Computed values

ωB97M-V//ωB97X-D3(BJ) predicts that the gas-phase dissociation SiMe(CF3)⁺ → Si(CF3)⁺ (rearranged) + CH3 (remark: not checked against measurements) has a ΔE of dissociation at 0 K of 0.85 eV.